DFT results

tetragonal Ba$_{3}$GaO$_{4}$F (I4/mcm) by r2SCAN meta-GGA → average phonon frequency of the Ba atoms 102 cm⁻¹, average phonon frequency of the Ga atoms 249 cm⁻¹, average phonon frequency of the O atoms 334 cm⁻¹, average phonon frequency of the F atoms 227 cm⁻¹
tetragonal strontium lanthanum aluminate (SrLaAlO$_{4}$) (I4mm) by r2SCAN meta-GGA → average phonon frequency of the Sr atoms 161 cm⁻¹, average phonon frequency of the La atoms 143 cm⁻¹, average phonon frequency of the Al atoms 411 cm⁻¹, average phonon frequency of the O atoms 403 cm⁻¹
rhombohedral ZnCoTi(PO$_{4}$)$_{3}$ (R3c) by r²SCAN+U → average phonon frequency of the Zn atoms 131 cm⁻¹, average phonon frequency of the Co atoms 241 cm⁻¹, average phonon frequency of the Ti atoms 335 cm⁻¹, average phonon frequency of the P atoms 635 cm⁻¹, average phonon frequency of the O atoms 504 cm⁻¹
tetragonal CsNaTe (P4/nmm) by r²SCAN+rVV10 → average phonon frequency of the Cs atoms 51 cm⁻¹, average phonon frequency of the Na atoms 151 cm⁻¹, average phonon frequency of the Te atoms 73 cm⁻¹